PBEsol run on wurtzite MgO (space group P6₃mc), ε_[1-100] = -1.6%, uniaxial finished: softest optical mode frequency at q = 0 (negative if unstable) = 182.8 cm⁻¹
LAK run on Zr₆NiTe₂ (space group P-62m), +2.4% (0001) biaxial strain finished: density of states within about 0.2 eV of the Fermi energy = 0.585 states/eV per atom
LAK run on MgLa₂TiO₆ (space group P4/mmm), lattice parameters set to MgLa₂SiO₆ values finished: theoretical smallest direct gap = 2.358 eV
PET-MAD-S 1.6 (machine-learned potential) run on InGaAl₈P₁₀ (space group Cm) finished: Debye temperature from elastic constants = 482.1 K
PBE+D3+SOC run on CdHgSe2 (space group R3m) finished: atomic volume = 28.4 A^3/atom
PBEsol run on MnTe (space group P63/mmc), at 0.5 GPa (remark: doubtful) finished: density of states within about 0.2 eV of the Fermi energy = 0.381 states/eV per atom
PBE+D3(BJ) run on HfZrSe₄ (space group C2/m), strained +6.75% in shear between [010] and [001] finished: ΔE vs. the undeformed cell = 15.85 meV per atom, τ = 3.027 GPa
rev-vdW-DF2 run on Cu2TaNbS6 (space group Pmc21) finished: atomic volume = 19.5 A^3/atom
HSE06@PBE run on Li₈ZrO₆ (space group R-3), strained +3.6% in shear between [11-20] and [1-100] finished: theoretical smallest direct gap = 7.172 eV
rev-vdW-DF2 run on GeBi₂Sb₂Te₇ (space group P3m1) finished: theoretical energy band gap = 0.25 eV
LDA run on V₂PBr (space group Amm2), pressurized to 10 GPa finished: total magnetic moment per atom = 0.00 Bohr magnetons per atom
PBEsol run on KAgO (space group I4/mmm), strained +3% in shear between [110] and [001] finished: theoretical energy band gap = 1.54 eV
PBE+D3(BJ) run on ScTaCl8 (space group P2) (remark: doubtful) finished: atomic volume = 26.6 A^3/atom
PBE run on KNaVNbO₆ (space group Pmmm) finished: softest optical mode frequency at q = 0 (negative if unstable) = -567.6 cm⁻¹
PBE+D3(BJ) run on Na3AsSe4 (space group P-421c) finished: conduction-band effective mass = 0.45 m₀
PBE run on Na₃NbO₈ (space group I-42m) finished: density ρ = 3.075 g/cm³, mean distance to the closest neighbouring atom = 1.772 Å, lattice parameter along the a axis = 6.229 Å, c lattice constant = 8.070 Å, average first-shell bond length around the Na site = 2.523 Å
LDA run on MgCd₂ZnS₄ (space group Pm), -1.2% (001) biaxial strain finished: conduction-band effective mass = 0.16 m₀
PBE run on CrVO₃ (space group R3c) finished: highest spin magnetic moment among all atomic sites = 2.392 Bohr magnetons
PBE+D3(BJ) run on Al₄SeS₃ (space group P3m1), lattice parameters set to Ga₄SeS₃ values finished: mean distance to the closest neighbouring atom = 2.356 Å, avg. NN distance at the Al site (4 neighbors) = 2.406 Å
PBE0@PBE run on Bi3SbSeTe5 (space group Pm) finished: theoretical smallest direct gap = 1.047 eV
PBEsol run on TiReS₂Se₂, 2D form (remark: doubtful) finished: WF = 5.72 eV
PBEsol run on EuCo₂Al₉ (space group P6/mmm), pressurized to 5 GPa finished: theoretical energy band gap = 0.00 eV
PBE run on CuIn (space group R-3m) finished: atomic volume = 18.5 A^3/atom
MACE-MPA-0 (machine-learned potential) run on Li₈SrMgB₄O₁₂ (space group P2/m) finished: Hill shear modulus = 34.54 GPa, aggregate Young's modulus Y (VRH) = 89.99 GPa, ν (Hill average) = 0.302, longitudinal sound speed in the polycrystalline material = 6.972 km s⁻¹, transverse acoustic velocity v_T in polycrystalline form = 3.711 km s⁻¹, Debye temperature from elastic constants = 568.2 K